First-principles data

At the DFT-r2SCAN level, O vacancy with added H near the amorphous SiO2/amorphous InGaZnO4 interface (model 2) (at a depth of 5.7 Å in amorphous SiO2 from interface 1) (remark: one site in one model; the passivant doesn't stay bonded at the defect; its depth differs with its charge; the same calculation in HSE06 missed its lab check) shows a (+3/+1) charge transition level above the VBM of amorphous InGaZnO4 of 1.14 eV. At the DFT-HSE06 level, V_O–S complex near the a-Al2O3/a-InGaZnO4 interface (at a depth of 0.4 Å in amorphous Al2O3 from interface 2) (remark: one site in one model; a metastable level; a nearby site is lower; a lower state of another sort isn't counted; includes a wider rearrangement of the stack; this method missed its lab check) shows a (+1/0) charge transition level above the VBM of amorphous InGaZnO4 of 1.27 eV.